First-principles data

a-Al2O3 with an OH site density of 7.2 sites/nm², WF6 adsorbed on a full inhibitor layer of bis(dimethylamino)dimethylsilane (bound by SiMe2(NMe2)2 + H* → SiC4H12N* + C2H7N; 1.8 per nm²), at a gas pressure of 10 Pa, in a 1.11 nm² simulation cell by transition-state theory on r²SCAN+rVV10 (remark: not checked against measurements; one patch of a glass that a learned potential made; the slab has a lower form; with estimated vibrations) → log10 of the equilibrium fractional coverage by the intact molecule, ignoring reactions (400 °C) -9.6
amorphous InGaZnO4 (cooled at 270 K/ps), O atom (of a hydroxyl; neighbours Zn at 2.00 Å (which has 4 O), In at 2.16 Å (5 O), In at 2.60 Å (6 O); H at 0.977 Å; 0.98 Å from the defect) at interstitial H (charge +1; as a hydroxyl; nearest metals Zn at 2.3 Å, In at 2.5 Å, Zn at 2.8 Å, In at 2.9 Å and Zn at 3.1 Å) by r²SCAN (remark: such values missed their lab check; a learned potential made the glass) → quadrupole coupling C_Q of ¹⁷O -5.53 MHz, field-gradient asymmetry η 0.57
gas-phase reaction SiF4(PMe3) → SiF4 + PMe3 by CCSD(T)//PBE0-D3(BJ) (remark: not checked against measurements) → bond dissociation enthalpy at 298 K 5.0 kJ/mol
gas-phase NiHCl fragmenting into NiH and atomic chlorine by r²SCAN-D4//ωB97X-D3(BJ) (remark: not checked against measurements) → bond dissociation energy at 0 K 3.70 eV
NiO(CH2CHCH2)(ads) → NiO(ads) + CH2CHCH2(ads) on Ni(111) by harmonic transition-state theory on optB88-vdW//rev-vdW-DF2 (remark: the same calculation in rev-vdW-DF2 missed its lab check on barriers) → log10 of the forward rate constant in s⁻¹ (200 °C) 6.1, log10 of the forward rate constant in s⁻¹ (300 °C) 7.4, log10 of the forward rate constant in s⁻¹ (400 °C) 8.3, log10 of the backward rate constant in s⁻¹ (300 °C, per site at unit coverages) 11.4
NEt3 adsorbed on β-Si3N4(0001) with 6.0 NH2 and 6.0 NH per nm², adsorbed without dissociation, 0.67/nm² by HSE06-D3//r²SCAN+rVV10 (remark: not checked against measurements) → adsorption energy (negative if bound) -0.56 eV
aqueous [Si(C3H2O4)(OH)3]⁻, trigonal bipyramidal, singlet, ligand bound by 2 carboxyl O; ligand, in any protonation state: malonate by B3LYP-D4/C-PCM with 12 explicit outer waters → mean bond length from Si to the ligand's carboxyl O 1.800 Å, mean bond length from Si to hydroxide 1.682 Å, number of hydrogen bonds donated to the outer waters 3, number of hydrogen bonds accepted from the outer waters 7
m-Hf0.5Zr0.5O2 (001) slab in vacuum (P21/c, 8 cation layers), alternating Hf and Zr planes, in-plane lattice parameters relaxed, as-cut areas used, clean surfaces by r²SCAN+rVV10 (remark: not checked against measurements) → spacing between cation layers 1 and 2 (counted from the face with the higher vacuum level) 2.626 Å, spacing between cation layers 2 and 3 (counted from the face with the higher vacuum level) 2.691 Å, spacing between cation layers 3 and 4 (counted from the face with the higher vacuum level) 2.630 Å, spacing between cation layers 4 and 5 (counted from the face with the higher vacuum level) 2.676 Å, spacing between cation layers 5 and 6 (counted from the face with the higher vacuum level) 2.631 Å, spacing between cation layers 6 and 7 (counted from the face with the higher vacuum level) 2.693 Å
gas-phase reaction Co(acac)(CO)2 → Co(acac)(CO) + CO, acac: acetylacetonato by a collision-limit estimate on ωB97M(2)//PBE0-D3(BJ) (remark: not checked against measurements; a ground state's spin is unsure) → log10 of an upper bound on the high-pressure rate constant in s⁻¹ (200 °C) 5.7, log10 of an upper bound on the high-pressure rate constant in s⁻¹ (300 °C) 7.7, log10 of an upper bound on the high-pressure rate constant in s⁻¹ (400 °C) 9.1
C in Fd-3m, cubic, zirconium substitutional by HSE06 → distance from the Zr atom to its nearest neighbour, C (charge +1) 1.88 Å, displacement of the Zr atom from the lattice site (charge +1) 0.45 Å, distance from the Zr atom to its nearest neighbour, C (charge 0) 1.86 Å, displacement of the Zr atom from the lattice site (charge 0) 0.48 Å, distance from the Zr atom to its nearest neighbour, C (charge -1) 1.91 Å, displacement of the Zr atom from the lattice site (charge -1) 0.09 Å
free-standing (101)-oriented anatase TiO2 film (I41/amd, 4 cation layers thick), unpassivated by r²SCAN+rVV10 (remark: not checked against measurements) → surface stress along the cell's 3.77 Å edge (positive if tensile) 2.22 N/m, surface stress perpendicular to the cell's 3.77 Å edge (positive if tensile) 0.43 N/m, magnitude of the shear surface stress along the cell's 3.77 Å edge 0.01 N/m
gas-phase abstraction Ir(MeCp)(chd) + CH3 → Ir(cyclo[C(CH2)CHCHCHCH])(chd) + CH4, chd: 1,3-cyclohexadiene by ωB97X-D3(BJ) → Hirshfeld charge on the Ir in the first product 0.16 e, C-H distance (new bond in the second product) 1.10 Å, C-H Mayer bond order (new bond in the second product) 1.00, Hirshfeld charge on the C in the second product -0.17 e